## CoIr6Ru5 in No. 71
r2SCAN+rVV10 results
total magnetic moment per atom: 0.19 μB/atom

## VRb2Se5(001) surface in No. 5, 9.8 Å film
HSE06 results
remark: not the ground state; doubtful: the cell isn't fully relaxed
surface energy per unit area: 0.37 J m⁻²

## Al54Ir17Ta in No. 160
r2SCAN results
near-Fermi-level density of states (DOS, window half-width ≈ 0.4 eV): 0.169 states/eV per atom

## Y8Ge5S in I-4, Sb substituting for Ge (site 2 of 2), 1 in 10
BEEF-vdW results
remark: doubtful: the cells may differ in a second way, such as a distortion that only some of them made, so their differences needn't come from the stated change
near-Fermi-level density of states (DOS, window half-width ≈ 0.4 eV): 0.693 states/eV per atom

## Zr2Sn3Se10 in C2/m, sheet, 1 layer
HSE06+D3 results
theoretical minimum direct band gap: 1.715 eV

## D019 Fe3Ge, Mn(Fe), 1 in 18
PBEsol results
lattice parameter a: 5.061 Å
lattice parameter c: 4.136 Å
average nearest-neighbor distance at the 12-coordinate dopant site: 2.530 Å
lattice volume change on a per-atom basis: 0.021 %

## Nb2CN(11-20) surface in No. 187, 6.0 Å film
PBEsol results
near-Fermi-level density of states (DOS, window half-width ≈ 0.2 eV): 0.656 states/eV per atom

## SnTiZrS6, Br(S) (site 1 of 2) in a sheet, 1 in 24
HSEsol results
remark: doubtful
M_tot per cell: 1 μB